PBEsol run on Ba6ZrS8 in Fm-3m, neutral Ba vacancy, 30-atom cell, from the pure elements finished: formation energy = 7.06 eV
PBEsol+U run on TiMn2O6(10-10) slab in P-31m, trigonal, 8.3 Å film (remark: not the ground state) finished: max. atomic spin moment ms = 2.942 μB
r2SCAN run on YMo2Si2C in P4/mmm, tetragonal, Ge(Si) defect, 1 in 16 finished: cell length a = 4.204 Å, length of lattice vector c = 5.296 Å, average distance from the dopant site to its 5 nearest neighbors = 2.574 Å, ΔV_atom/V_atom = 0.240 %
r2SCAN run on Rb5H3Cl2 in C2/m, monoclinic, neutral V(Cl) defect, 30-atom cell finished: net magnetic moment of the simulation cell (spin only) = 1 μB, max. atomic spin moment ms = 0.015 μB
SCAN+rVV10 run on AuAg2S2 in I4/mmm, (101) surface, 7.2 Å film finished: E_vac − EF = 5.70 eV
r2SCAN run on gamma-CuI in F-43m, cubic finished: cell length a = 6.020 Å [measured: a = 6.05 Å (zincblende, 298 K)]
PBEsol run on TiAl5 in Cmmm finished: formation energy per atom = -0.21 eV/atom
r2SCAN run on Pb3SeTe2(110) slab in P4/nmm, tetragonal, 9.6 Å film finished: IP = 4.62 eV
PBEsol run on Ag4Cu in I4/m finished: N(E) within ~0.2 eV of EF = 0.273 states/eV per atom
BEEF-vdW run on Ba2SrPt7B2 in C2/m, neutral Ba vacancy, 36-atom cell, from the pure elements (remark: doubtful: it includes the strain energy of another functional's geometry) finished: formation energy = 1.67 eV
PBEsol run on FeCo in Pmma, orthorhombic finished: magnetic moment per atom = 0.50 μB per atom [measured: FeCo (CuZn type, Pm-3m): saturation moment per atom = 2.35 μB (0 K, ordered state)]
HISS run on In4AlPAs4 in I-4m2, (100) surface, 8.4 Å film finished: calculated band gap Eg = 1.97 eV